Crystal & Space group & Functional & Remark & Enthalpy of mixing ΔH$_{mix}$ from the Pm$\bar{3}$m end members Ca$_{3}$NBi and Sr$_{3}$NBi [meV per atom] \\
\hline
SrCa$_{2}$NBi & P4/mmm, no. 123 & LDA (VWN) & doubtful: it includes the strain energy of another functional's geometry & 19.71 \\